Simulation summary

r2SCAN+U+rVV10 gives Cl$_4$Co$_3$Ge$_2$O$_5$ (Cm) a volume of 15.5 Å³ per atom.
r²SCAN gives Ba$_2$Nb$_2$O$_{10}$TaTl (Pmma) a volume of 15.4 Å³ per atom.